Simulation summary

- amorphous InGaZnO_x (In/Ga/Zn molar ratio 1/2/1), O atom (bonded to 1 In, 1 Ga and 1 Zn at 1.84 to 2.06 Å), undefected host, quenched structure no. 8: LAK on r2SCAN geometries (remark: such values missed their lab check; a learned potential made the glass) C_Q (e²qQ/h) of ¹⁷O 4.77 MHz
- B1 ZrN, Ta_Zr center: r2SCAN meta-GGA (remark: not checked against measurements) strain derivative of the formation energy under tensile biaxial strain in the (001) plane 87 meV/%, slope of defect formation energy vs. axial tensile strain, uniaxial stress in the [100] direction 36 meV/%
- non-crystalline In-Zn oxide of metal composition In:Zn = 1:2, In atom (bonded to 5 O; 3.19 Å from the defect) at interstitial H (charge -1; as a hydroxyl; nearest metals Zn at 2.5 Å, Zn at 2.7 Å, In at 2.8 Å, Zn at 2.8 Å and In at 3.1 Å): r2SCAN meta-GGA (remark: not checked against measurements; a learned potential made the glass; it may ionize in a larger cell; metals trap two of the electrons, and in HSE06 such forms are almost never as stable as charge +1; includes a lasting rearrangement of the glass; without the cell's charged background, about 0.2 eV higher per unit of positive charge; with the core hole its sign may differ) In 1s XPS binding energy shift (initial-state approximation) referenced to the mean of all In sites in the defect-free film 0.09 eV, defect-induced initial-state shift in the In 1s binding energy of the same atom -0.42 eV
- monoclinic HfO2 in P21/c, Ba on Hf's site next to a vacancy of O, charge -2, on the O site with 3 Hf at 2.04 to 2.14 Å, atom: O with 2 Hf at 1.94 to 2.04 Å and 1 Ba at 2.39 Å, 2.4 Å from the defect: r2SCAN meta-GGA (remark: the vacancy's electrons may be shared out unevenly) QTAIM atomic charge of O in the ground state -1.28 e, Bader charge difference Δq of O (defective minus pristine crystal) 0.01 e
- Si-I, (N_Si + C_i) complex, net spin moment: 1 μB for charge 0, 0 μB for charge -1: DD-r2SCAN mass-weighted structural difference ΔQ = (Σ mi ΔR_i²)^½ between charge states 0 and -1 1.22 amu^½ Å, largest single-atom relaxation between charge states 0 and -1 0.17 angstrom
- hydroxylated anatase TiO2(001) (4.7 terminal OH nm⁻²), reaction O-H* + O-Ti(OH)3* → (O)2Ti(OH)2* + H2O (condensation; following O-H* + TiCl4 → O-TiCl3* + HCl and then O-TiCl3* + H2O → O-TiCl2(OH)* + HCl and then O-TiCl2(OH)* + H2O → O-TiCl(OH)2* + HCl and then O-TiCl(OH)2* + H2O → O-Ti(OH)3* + HCl; the grafted Ti is bonded to two O of the surface), surface cell area 1.28 nm²: transition-state theory on rev-vdW-DF2//r2SCAN+rVV10 (remark: not checked against measurements; the products lie above the transition state) log k (base 10, s⁻¹), 100 °C 8.2, log k (base 10, s⁻¹), 200 °C 9.1, log k (base 10, s⁻¹), 300 °C 9.6, log k (base 10, s⁻¹), 400 °C 10.0
- bare rutile GeO2(110), etch step *GeCl2 + HCl(g) → *GeCl2-Cl + H (on 1 O) (HCl splitting its H-Cl bond; once the site has reacted with 2 HCl), 1.07 nm² cell: transition-state theory on rev-vdW-DF2//r2SCAN+rVV10 (remark: not checked against measurements; sensitive to the slab's thickness) log₁₀ of the barrier-crossing rate (s⁻¹ per free site) from the gas phase at 25 °C and 1 Torr -7.0, log₁₀ of the barrier-crossing rate (s⁻¹ per free site) from the gas phase at 250 °C and 1 Torr -3.0, log₁₀ of the barrier-crossing rate (s⁻¹ per free site) from the gas phase at 600 °C and 1 Torr -0.8, log10 of the rate constant in s⁻¹ for reaction from the adsorbed state at 25 °C -4.7, log10 of the rate constant in s⁻¹ for reaction from the adsorbed state at 250 °C 2.4, log10 of the rate constant in s⁻¹ for reaction from the adsorbed state at 600 °C 6.1
- OH-terminated α-cristobalite SiO2(101) with 4.9 single Si-OH groups per nm², band of the symmetric C-H stretch of CH2 bonded to C and N (mixed with the symmetric C-H stretch of CH3 bonded to C; 2 modes per cell) at the reacting site after the step O-SiMe3* + SiH2(NEt2)2 → O-SiH2(NEt2)* + SiMe3(NEt2) (earlier: SiMe3(NMe2) binds at O-H and loses NMe2 as HNMe2), 1.6 nm² supercell: r2SCAN+rVV10 (remark: such values missed their lab check in r2SCAN+rVV10; the product may have lower forms) lowest harmonic normal-mode frequency within the band 2994 1/cm, harmonic wavenumber of the highest mode in the band 3025 1/cm
- the second transition state in the aqueous cleavage of the Al-N bond of Al(NH2)2(NH3)-NHAl(NH2)2(NH3) (a cluster model of AlN) by HF, 3 further explicit waters, etchant at 1 mol/L, a path on which the metal first binds the new group; at this point: Al-N breaks: ωB97M-V/SMD//B3LYP-D4 Al-N Wiberg bond order (bond to the leaving group) 0.14, charge of the central Al in Knizia's intrinsic atomic orbital scheme 1.42 e, IAO charge on the leaving N -1.04 e
- reaction NiCp(NO)* → Ni(Cp)* + NO* on Al/Ni-terminated NiAl(110) precovered with 4.3 C2H5 per nm², 0.94 nm² surface supercell: r2SCAN+rVV10//rev-vdW-DF2 (remark: the same calculation in rev-vdW-DF2 missed its lab check on clean surfaces' barriers; the layer rearranges into a higher form than its reference, and a lower one may exist; the barrier may be too high, as the path starts above the reactants' lowest state) activation energy (Ea) relative to the adsorbed reactant state 0.94 eV
- cubic BN, (Mg_B + V_N) complex, charge -1, spin 1/2, about Cs symmetry, nucleus: Mg with 3 N at 1.93 to 1.95 Å, part of the defect, 2.28 Å from the atom with the most spin: r2SCAN on HSE06 geometries (remark: the isotropic part lacks core polarization) A_iso(²⁵Mg) 1.17 MHz, anisotropic ²⁵Mg hyperfine coupling constant b (A∥ = a + 2b) -3.07 MHz
- amorphous In-Ga-Zn oxide (In:Ga:Zn = 1:3:6), O atom (bonded to 1 Ga and 2 Zn at 1.82 to 1.93 Å), defect-free, quenched sample 7: r2SCAN with semicore states (remark: such values missed their lab check; a learned potential made the glass) C_Q (e²qQ/h) of ¹⁷O 5.08 MHz